{"formula": "HfSi", "sg": "Cmcm", "case": "(111) surface", "xc": "RPBE", "remark": "on (111), nearest to Hf and Si", "RPBE energy barrier for dissociative chemisorption of NH3(g) [eV]": 0.32, "DFT-RPBE NH3 dissociation barrier relative to the adsorbed molecule [eV]": 1.05, "transition-state energy E_TS for dissociative adsorption of NH3 with the RPBE functional [eV]": 0.32}
{"formula": "Be2Al3As3Te2", "sg": "Imm2", "case": "(100) facet", "xc": "RPBE", "remark": "on (100), with the saddle 0.30 eV below the gas", "RPBE energy barrier for dissociative chemisorption of NH3(g) [eV]": 0.00}
{"formula": "ZrNb2C3", "sg": "Immm", "case": "(010) surface", "xc": "RPBE", "remark": "on (010), N next to Zr, H to C and Zr", "RPBE energy barrier for dissociative chemisorption of NH3(g) [eV]": 0.59, "DFT-RPBE NH3 dissociation barrier relative to the adsorbed molecule [eV]": 1.11, "transition-state energy E_TS for dissociative adsorption of NH3 with the RPBE functional [eV]": 0.59}
{"formula": "Fe3Al3Si2", "sg": "P-1", "case": "(10-1) surface", "xc": "RPBE", "remark": "on (10−1), N next to Al, H to Fe", "RPBE energy barrier for dissociative chemisorption of NH3(g) [eV]": 0.01, "DFT-RPBE NH3 dissociation barrier relative to the adsorbed molecule [eV]": 0.84, "transition-state energy E_TS for dissociative adsorption of NH3 with the RPBE functional [eV]": 0.01, "RPBE dissociative adsorption energy of NH3 (adjacent fragments) [eV]": -1.07}
{"formula": "ErScBi2", "sg": "P-3m1", "case": "(10-10) surface", "xc": "RPBE", "remark": "on (10−10), N next to Er and Sc, H to Bi and Sc", "RPBE energy barrier for dissociative chemisorption of NH3(g) [eV]": 0.28, "DFT-RPBE NH3 dissociation barrier relative to the adsorbed molecule [eV]": 1.18, "transition-state energy E_TS for dissociative adsorption of NH3 with the RPBE functional [eV]": 0.28}
{"formula": "Sm2HfN3", "sg": "P-3m1", "case": "(10-12) facet", "xc": "RPBE", "remark": "on (10−12), N next to Hf, H to Hf and N", "RPBE energy barrier for dissociative chemisorption of NH3(g) [eV]": 0.08, "DFT-RPBE NH3 dissociation barrier relative to the adsorbed molecule [eV]": 0.51, "transition-state energy E_TS for dissociative adsorption of NH3 with the RPBE functional [eV]": 0.08}
{"formula": "CaZr3C2N2", "sg": "R-3m", "case": "(01-18) surface", "xc": "RPBE", "remark": "on (01−18), nearest to Ca and N", "RPBE energy barrier for dissociative chemisorption of NH3(g) [eV]": 0.08, "DFT-RPBE NH3 dissociation barrier relative to the adsorbed molecule [eV]": 0.51, "transition-state energy E_TS for dissociative adsorption of NH3 with the RPBE functional [eV]": 0.08, "RPBE dissociative adsorption energy of NH3 (adjacent fragments) [eV]": -0.60}